| Crystal | System | Theory | Remark | Free energy of the pre-reaction complex with respect to the isolated reactants at 25 °C [kJ mol⁻¹] | Gibbs free energy of the first transition state (Ge-O bond formation) relative to the separated reactants at 25 °C [kJ mol⁻¹] | Gibbs free energy of the intermediate (adduct) relative to the separated reactants at 25 °C [kJ mol⁻¹] | Gibbs free energy of the product complex relative to the separated reactants at 25 °C [kJ mol⁻¹] |
|---|---|---|---|---|---|---|---|
| breaking of the Ge–O bond of cluster Ge(GeH3)3–OGeH3 (model of the native oxide on germanium) by H3PO4 in water | associative pathway, 3 additional explicit waters, etchant concentration 1 mol/L | PBE0-D3(BJ)/SMD//B3LYP-D4 | this method missed its lab check | 0.4 | 59.1 | 26.3 | -7.2 |